Ir(111) surface with a 1/4 ML (2×2) oxygen overlayer in fcc hollow sites, C atom (in C3H5O; bonded to 3 H and C) of reacted EtCOOH (split into C3H5O (on Ir and O) and OH (on Ir)), coverage 0.98 per nm² / RPBE ΔSCF on r2SCAN+rVV10 geometries (remark: its lab check passed, but had no case like this; other products may be lower; the hole is probably overscreened in this small cell) / C 1s binding energy (referenced to the Fermi level, calibrated to one measured line) 284.62 eV
clean (0001) surface of β-Si₃N₄, C atom (in C3H8N; bonded to 2 H, N and C) of the adsorbed product of the step Hf(NEtMe)4 → Hf(NEtMe)3* + NEtMe*, coverage 0.67 per nm² / HSE06 ΔSCF on r2SCAN+rVV10 geometries (remark: its lab check passed, but had no case like this; the surface is metastable, as it has a lower form; the product may have lower forms) / C 1s core-electron binding energy (CEBE) from the adsorbate-free substrate's vacuum level on a scale anchored to one measured line 290.87 eV